Computed values

## HfAl3 (I4/mmm, no. 139), freestanding [100]-oriented nanowire, 1.49 nm in diameter,, D0_22, 40-atom repeat unit (Al30Hf10)
PBEsol on rescaled r2SCAN geometries results
remark: this method missed its lab check on elements' work functions; partly reconstructed from the ideal cut
work function: 3.91 eV

## WC (tungsten carbide) (P-6m2, no. 187), unsupported 0.71-nm-thick nanosheet with (0001) faces, made, 5 atomic planes, W termination on each side, ordered H adsorption on the top surface at 6.8 atoms nm⁻²
PBEsol on rescaled r2SCAN geometries results
remark: this method missed its lab check on elements' work functions
work function (mean of the top and bottom faces): 4.66 eV

## AlCu3 (Pmmn, no. 59), freestanding [100]-oriented nanowire, 0.76 nm in diameter,, a shorter than b, 16 atoms per repeat, as Al4Cu12
PBEsol on rescaled r2SCAN geometries results
remark: this method missed its lab check on elements' work functions
work function: 4.62 eV

## ruthenium (10-10) surface, bare before adsorption, with 6.5 × 10¹⁴ N atoms/cm² adsorbed, 0.92 nm² supercell
RPBE//r2SCAN+rVV10 results
remark: r2SCAN+rVV10 missed its lab check on level shifts; r2SCAN+rVV10's magnetism here may be an artefact
work function: 5.37 eV
change in work function from the unmodified surface: 0.80 eV